DFT results

| compound | symmetry | case | functional | energy relative to the unstrained structure [meV per atom] | axial stress under uniaxial loading (tensile positive) [GPa] |
|---|---|---|---|---|---|
| InGaAl4N6 | Cm | -1.5% [010] uniaxial strain | SevenNet-l3i5 (machine-learned potential) | 2.141 | -3.963 |